{"formula": "MgPt2Zn2Ga2", "sg": "R-3m", "xc": "r2SCAN meta-GGA", "EFG V_zz (Mg) [×10²¹ V/m²]": 0.19, "asymmetry parameter of the electric field gradient at Mg": 0.00, "Mg NQCC (absolute value) [MHz]": 0.929, "highest Mg NQR frequency [MHz]": 0.279, "EFG V_zz (Zn) [×10²¹ V/m²]": -3.17, "asymmetry parameter of the electric field gradient at Zn": 0.00}